Computed values

[r²SCAN] Li3Mg2NpS6 (space group C2/m): heat of formation = -1.6 eV atom⁻¹
[r²SCAN] NaCmNb4O12 (space group I4/mmm): heat of formation = -2.9 eV atom⁻¹
[r²SCAN] Nd8CoGa3 (space group P6_3mc): heat of formation = -0.4 eV atom⁻¹
[r2SCAN+rVV10] C17H7BrMnNO4 (space group P-1): heat of formation = -0.2 eV atom⁻¹
[r²SCAN] Hf2RuPd (space group P4/mmm): heat of formation = -0.7 eV atom⁻¹
[r²SCAN] PaPdPN (space group P4/nmm): heat of formation = -1.4 eV atom⁻¹
[r²SCAN] Sr2IrPtIn4 (space group Amm2): heat of formation = -0.7 eV atom⁻¹
[r²SCAN] Mg8Ni4B (space group Fd-3m): heat of formation = -0.2 eV atom⁻¹
[r²SCAN] MgTi2 (space group Cmcm): heat of formation = 0.1 eV atom⁻¹
[r2SCAN+rVV10] NbTeSe (space group R3m): heat of formation = -0.8 eV atom⁻¹
[r2SCAN+U+rVV10] CdMn5Cl12 (space group C2/m): heat of formation = -1.6 eV atom⁻¹
[r²SCAN] La4NbN5 (space group I4): heat of formation = -1.5 eV atom⁻¹
[r2SCAN+U] Rb2KUBr8 (space group P2/m): heat of formation = -1.6 eV atom⁻¹
[r²SCAN] ZrNi6Ga (space group P4/mmm): heat of formation = -0.4 eV atom⁻¹
[r²SCAN] Ba2SrCaPt (space group P4/mmm): heat of formation = -0.4 eV atom⁻¹
[r²SCAN] Sc5Au4Al (space group P4/mmm): heat of formation = -0.8 eV atom⁻¹
[r²SCAN] IrPd2Al3 (space group P4/mmm): heat of formation = -0.9 eV atom⁻¹
[r²SCAN] MnCu4In (space group F-43m): heat of formation = -0.1 eV atom⁻¹
[r²SCAN] TiNiAl2 (space group P4/mmm): heat of formation = -0.5 eV atom⁻¹
[r²SCAN] Sr2Mg5Ag4 (space group Immm): heat of formation = -0.1 eV atom⁻¹
[r²SCAN] Ag2Zn (space group P-3m1): heat of formation = 0.0 eV atom⁻¹
[r²SCAN] agricolaite (K4UO2(CO3)3): heat of formation = -2.2 eV atom⁻¹
[r²SCAN] Li3U3VSe8 (space group R-3m): heat of formation = -1.5 eV atom⁻¹
[r2SCAN+rVV10] Ba8As5S (space group I-4): heat of formation = -1.5 eV atom⁻¹